Task: estimate the r²SCAN result for the (001) surface of Rh7Pt5 (C2/m).
Answer: surface energy 1.78 J/m²

Q: What does r²SCAN give for Al₁₂Pb(321) (I4/mmm, #139) (remark: perhaps lowered by a distortion)?
A: The surface energy is 0.84 J/m².